First-principles data

r²SCAN + one-dimensional multiphonon theory with HSE06 coupling gives a Re-for-Si substitution in 4H-silicon carbide (P63mc) (at a cubic (k) Si lattice site, total spin moment 2 μB in the +1 charge state and 1 μB in the 0 charge state) (remark: other routes probably dominate; depends on where the coupling is taken; such values missed their lab check badly, and real capture can be far faster) a direct non-radiative multiphonon capture cross-section for electrons at 300 K, defect initially in charge state +1 of 3.6e-17 cm².
HSE06 + one-dimensional multiphonon theory predicts that the In vacancy in bixbyite indium oxide (Ia-3) (In site in a shell of 6 O, mean radius 2.19 Å, charge states 0 and -1 with net moments of 1 μB and 0 μB respectively) (remark: one charge is never the lowest (negative U); a lower electronic state was found; other routes probably dominate; such values missed their lab check badly, and real capture can be far faster) has a direct non-radiative multiphonon capture cross-section for electrons at 300 K, defect initially in charge state 0 of 1.3e-22 cm², a direct non-radiative multiphonon capture cross-section for electrons at 150 K, defect initially in charge state 0 of 4.1e-24 cm², a direct non-radiative multiphonon capture cross-section for electrons at 450 K, defect initially in charge state 0 of 5.6e-22 cm², a direct multiphonon rate coefficient for electron capture at T = 300 K into the defect with initial charge q = 0 of 3.2e-15 cm³/s and an Eσ for electron capture near 300 K, initial charge state q = 0 of 0.11 eV.
r²SCAN + one-dimensional multiphonon theory with HSE06 coupling gives B on Hf's site in monoclinic HfO2 (P21/c) (net spin 1 μB at charge 0 and 0 μB at charge -1) (remark: it has rearranged away from the named sites; the host also self-traps holes; from an extrapolated curve; near or past the s-wave limit, so it only shows fast capture; such values missed their lab check badly, and real capture can be far faster) a hole capture cross-section σp at 300 K via direct multiphonon emission, defect charge q = -1 before capture of 3.8e-15 cm².
DD-r²SCAN + one-dimensional multiphonon theory with HSE06 coupling gives a defect pair of interstitial H and the O vacancy in beta-gallium oxide (3-fold Ga-coordinated O site, mean distance 1.91 Å, total magnetic moment 1 μB for q = +2 and 0 μB for q = +1, metastable configuration for q = +2) (remark: one charge is never the lowest (negative U); the pair isn't bound at some charges; the host also self-traps holes; from an extrapolated curve; the repulsion is overstated; such values missed their lab check badly, and real capture can be far faster) a hole capture cross-section σp at 300 K via direct multiphonon emission, defect charge q = +1 before capture of 4.4e-20 cm².
HISS + one-dimensional multiphonon theory with HSE06 coupling predicts that a substitutional Rh atom in silicon-I (net magnetization 0 μB (q = +1), 1 μB (q = 0)) (remark: other routes probably dominate; such values missed their lab check badly, and real capture can be far faster) has a hole capture cross-section σp at 300 K via direct multiphonon emission, defect charge q = 0 before capture of 1.3e-19 cm².
r²SCAN + one-dimensional multiphonon theory with HSE06 coupling gives interstitial C in alpha-alumina (R-3c) (spin magnetic moments of 1 and 0 μB in charge states +1 and 0, respectively, metastable in charge state 0) (remark: one charge is never the lowest (negative U); one vibration describes it poorly; depends on where the coupling is taken; such values missed their lab check badly, and real capture can be far faster) a hole capture cross-section σp at 300 K via direct multiphonon emission, defect charge q = 0 before capture of 1.5e-19 cm².
HISS + one-dimensional multiphonon theory with HSE06 coupling predicts that As on Ga's site in wurtzite GaN (P63mc) (net spin 1 μB at charge +1 and 0 μB at charge 0) (remark: one charge is never the lowest (negative U); from an extrapolated curve; such values missed their lab check badly, and real capture can be far faster) has a hole capture cross-section σp at 300 K via direct multiphonon emission, defect charge q = 0 before capture of 2.9e-21 cm².
r²SCAN + one-dimensional multiphonon theory with HSE06 coupling gives a Ga self-interstitial in InGaZnO4 (IGZO) (P2/m) (ordered cations, spin moment of 1 μB in the +2 charge state and 0 μB in the +1 charge state, with the +1 state in a metastable geometry) (remark: one charge is never the lowest (negative U); the same atoms are lower as another defect; near or past the s-wave limit, so it only shows fast capture; such values missed their lab check badly, and real capture can be far faster) a direct non-radiative multiphonon capture cross-section for electrons at 300 K, defect initially in charge state +2 of 1.4e-13 cm².
HISS + one-dimensional multiphonon theory with HSE06 coupling predicts that a Cr-for-Zr substitution in baddeleyite (zirconia) (net magnetization 2 μB (q = 0), 3 μB (q = -1)) (remark: the host also self-traps holes; near or past the s-wave limit, so it only shows fast capture; depends on where the coupling is taken; such values missed their lab check badly, and real capture can be far faster) has a hole capture cross-section σp at 300 K via direct multiphonon emission, defect charge q = -1 before capture of 1e-14 cm².
HSE06 + one-dimensional multiphonon theory predicts that the As vacancy in zinc blende gallium arsenide (F-43m) (net magnetization 1 μB (q = 0), 0 μB (q = -1)) (remark: one charge is never the lowest (negative U); one vibration describes it poorly; such values missed their lab check badly, and real capture can be far faster) has a direct non-radiative multiphonon capture cross-section for electrons at 300 K, defect initially in charge state 0 of 4.7e-14 cm², a direct non-radiative multiphonon capture cross-section for electrons at 150 K, defect initially in charge state 0 of 9.3e-14 cm², a direct non-radiative multiphonon capture cross-section for electrons at 450 K, defect initially in charge state 0 of 3.1e-14 cm², a direct multiphonon rate coefficient for electron capture at T = 300 K into the defect with initial charge q = 0 of 2.2e-06 cm³/s and an Eσ for electron capture near 300 K, initial charge state q = 0 of -0.03 eV.
HSE06 + one-dimensional multiphonon theory gives the N vacancy in Si2N2O (disilicon dinitride oxide) (Cmc21) (net magnetization 0 μB (q = +1), 1 μB (q = 0)) (remark: the same atoms are lower as another defect; depends on where the coupling is taken; such values missed their lab check badly, and real capture can be far faster) a hole capture cross-section σp at 300 K via direct multiphonon emission, defect charge q = 0 before capture of 3.6e-21 cm², a hole capture cross-section σp at 150 K via direct multiphonon emission, defect charge q = 0 before capture of 1.3e-21 cm², a hole capture cross-section σp at 450 K via direct multiphonon emission, defect charge q = 0 before capture of 1.2e-20 cm², a hole capture coefficient Cp at 300 K by direct multiphonon capture, initial charge state 0 of 2.7e-14 cm³/s and a thermal activation energy of σp near 300 K, hole capture by the defect in charge state 0 of 0.06 eV.
HSE06 + one-dimensional multiphonon theory gives interstitial H in zircon-type hafnium silicate (net magnetization 1 μB (q = 0), 0 μB (q = -1)) (remark: one charge is never the lowest (negative U); one vibration describes it poorly; such values missed their lab check badly, and real capture can be far faster) a direct non-radiative multiphonon capture cross-section for electrons at 300 K, defect initially in charge state 0 of 1.6e-16 cm², a direct non-radiative multiphonon capture cross-section for electrons at 150 K, defect initially in charge state 0 of 7e-17 cm², a direct non-radiative multiphonon capture cross-section for electrons at 450 K, defect initially in charge state 0 of 3.7e-16 cm², a direct multiphonon rate coefficient for electron capture at T = 300 K into the defect with initial charge q = 0 of 7.8e-10 cm³/s and an Eσ for electron capture near 300 K, initial charge state q = 0 of 0.05 eV.
DD-r²SCAN + one-dimensional multiphonon theory with HSE06 coupling predicts that Hg on Si's site in β-Si3N4 (P63/m) (net spin 1 μB at charge -3 and 0 μB at charge -4) (remark: it has rearranged away from the named sites; one charge is never the lowest (negative U); an unsure charge correction; other routes probably dominate; the repulsion is overstated; such values missed their lab check badly, and real capture can be far faster) has a direct non-radiative multiphonon capture cross-section for electrons at 300 K, defect initially in charge state -3 of 1.8e-24 cm².
HSE06 + one-dimensional multiphonon theory gives a defect pair of interstitial H and an As-for-Si substitution in low quartz (silica) (spin magnetic moments of 1 and 0 μB in charge states +1 and 0, respectively, metastable in charge state 0) (remark: one charge is never the lowest (negative U); depends on where the coupling is taken; such values missed their lab check badly, and real capture can be far faster) a hole capture cross-section σp at 300 K via direct multiphonon emission, defect charge q = 0 before capture of 6.8e-16 cm², a hole capture cross-section σp at 150 K via direct multiphonon emission, defect charge q = 0 before capture of 6.5e-16 cm², a hole capture cross-section σp at 450 K via direct multiphonon emission, defect charge q = 0 before capture of 7.7e-16 cm², a hole capture coefficient Cp at 300 K by direct multiphonon capture, initial charge state 0 of 3.8e-09 cm³/s and a thermal activation energy of σp near 300 K, hole capture by the defect in charge state 0 of 0.01 eV.
DD-r²SCAN + one-dimensional multiphonon theory with HSE06 coupling predicts that a Mn-for-Hf substitution in HfZrO4 (HZO) (Pc) (net magnetization 4 μB (q = -1), 5 μB (q = -2)) (remark: the host also self-traps holes; from an extrapolated curve; other routes probably dominate; depends on where the coupling is taken; such values missed their lab check badly, and real capture can be far faster) has a hole capture cross-section σp at 300 K via direct multiphonon emission, defect charge q = -2 before capture of 1.1e-19 cm².